{"compound": "AsSbScY", "space_group": "R3m", "method": "r²SCAN", "C33 [GPa]": 125.1, "C44 [GPa]": 61.01, "νH": 0.240, "longitudinal sound speed in the polycrystalline material [km s⁻¹]": 5.025, "shear sound speed (polycrystalline) [km s⁻¹]": 2.938, "elastic-constant Debye temperature TD [K]": 331.8}
{"compound": "NaPZn", "space_group": "P-6m2", "method": "HSE", "C33 [GPa]": 52.85, "C44 [GPa]": 5.54, "νH": 0.295}
{"compound": "Al4La2MgZn3", "space_group": "P-4m2", "method": "GGA-PBEsol", "C33 [GPa]": 111.8, "C44 [GPa]": 62.63, "νH": 0.229, "longitudinal sound speed in the polycrystalline material [km s⁻¹]": 5.231, "shear sound speed (polycrystalline) [km s⁻¹]": 3.102, "elastic-constant Debye temperature TD [K]": 375.1}
{"compound": "TlNa2AgO2", "space_group": "I4/mmm", "method": "DFT-LDA", "C33 [GPa]": 104.7, "C44 [GPa]": 13.26, "νH": 0.328, "longitudinal sound speed in the polycrystalline material [km s⁻¹]": 3.597, "shear sound speed (polycrystalline) [km s⁻¹]": 1.819, "elastic-constant Debye temperature TD [K]": 242.2}
{"compound": "La4In3", "space_group": "R-3", "method": "r²SCAN", "C33 [GPa]": 77.56, "C44 [GPa]": 14.94, "νH": 0.318, "longitudinal sound speed in the polycrystalline material [km s⁻¹]": 3.168, "shear sound speed (polycrystalline) [km s⁻¹]": 1.638, "elastic-constant Debye temperature TD [K]": 173.0}
{"compound": "TiW2", "space_group": "P63/mmc", "method": "HSE", "C33 [GPa]": 363.3, "C44 [GPa]": 69.92, "νH": 0.326, "longitudinal sound speed in the polycrystalline material [km s⁻¹]": 5.143, "shear sound speed (polycrystalline) [km s⁻¹]": 2.611, "elastic-constant Debye temperature TD [K]": 338.5}
{"compound": "Li6AsP", "space_group": "P-6m2", "method": "GGA-PBEsol", "C33 [GPa]": 100.6, "C44 [GPa]": 22.94, "νH": 0.167, "longitudinal sound speed in the polycrystalline material [km s⁻¹]": 6.347, "shear sound speed (polycrystalline) [km s⁻¹]": 4.013, "elastic-constant Debye temperature TD [K]": 532.4}
{"compound": "Zr6CAs", "space_group": "R-3", "method": "HSE", "C33 [GPa]": 201.6, "C44 [GPa]": 42.29, "νH": 0.342, "longitudinal sound speed in the polycrystalline material [km s⁻¹]": 5.080, "shear sound speed (polycrystalline) [km s⁻¹]": 2.487, "elastic-constant Debye temperature TD [K]": 305.6}
{"compound": "LiTe2V", "space_group": "P6_3/mmc", "system": "using the LiNbTe2 cell parameters", "method": "GGA-PBEsol", "C33 [GPa]": 64.94, "C44 [GPa]": 26.90, "νH": 0.216, "longitudinal sound speed in the polycrystalline material [km s⁻¹]": 3.727, "shear sound speed (polycrystalline) [km s⁻¹]": 2.242, "elastic-constant Debye temperature TD [K]": 263.4}
{"compound": "Al3PtRu2", "space_group": "P4/mmm", "method": "r²SCAN", "C33 [GPa]": 382.9, "C44 [GPa]": 112.7, "νH": 0.288, "longitudinal sound speed in the polycrystalline material [km s⁻¹]": 6.084, "shear sound speed (polycrystalline) [km s⁻¹]": 3.319, "elastic-constant Debye temperature TD [K]": 462.4}
{"compound": "BaRh3Sn2", "space_group": "P6/mmm", "method": "HSE", "C33 [GPa]": 253.0, "C44 [GPa]": 72.45, "νH": 0.266, "longitudinal sound speed in the polycrystalline material [km s⁻¹]": 4.724, "shear sound speed (polycrystalline) [km s⁻¹]": 2.669, "elastic-constant Debye temperature TD [K]": 321.0}
{"compound": "Hf2Sn", "space_group": "P6_3/mmc", "method": "DFT-LDA", "C33 [GPa]": 269.7, "C44 [GPa]": 48.98, "νH": 0.301, "longitudinal sound speed in the polycrystalline material [km s⁻¹]": 4.058, "shear sound speed (polycrystalline) [km s⁻¹]": 2.166, "elastic-constant Debye temperature TD [K]": 263.9}
{"compound": "AuIn2Ti3", "space_group": "P4/mmm", "method": "GGA-PBEsol", "C33 [GPa]": 171.1, "C44 [GPa]": 92.56, "νH": 0.287, "longitudinal sound speed in the polycrystalline material [km s⁻¹]": 4.761, "shear sound speed (polycrystalline) [km s⁻¹]": 2.604, "elastic-constant Debye temperature TD [K]": 331.5}
{"compound": "HfV6P4", "space_group": "P-6m2", "method": "GGA-PBEsol", "C33 [GPa]": 289.7, "C44 [GPa]": 97.46, "νH": 0.347, "longitudinal sound speed in the polycrystalline material [km s⁻¹]": 6.620, "shear sound speed (polycrystalline) [km s⁻¹]": 3.202, "elastic-constant Debye temperature TD [K]": 453.6}
{"compound": "AsHfSbTi", "space_group": "P6_3mc", "method": "r²SCAN", "C33 [GPa]": 171.9, "C44 [GPa]": 96.04, "νH": 0.266, "longitudinal sound speed in the polycrystalline material [km s⁻¹]": 4.639, "shear sound speed (polycrystalline) [km s⁻¹]": 2.621, "elastic-constant Debye temperature TD [K]": 314.3}
{"compound": "Ba2BiBr", "space_group": "R-3m", "system": "on the lattice of Ba2BiI", "method": "GGA-PBEsol", "C33 [GPa]": 19.34, "C44 [GPa]": 8.47, "νH": 0.249, "longitudinal sound speed in the polycrystalline material [km s⁻¹]": 2.280, "shear sound speed (polycrystalline) [km s⁻¹]": 1.319, "elastic-constant Debye temperature TD [K]": 122.8}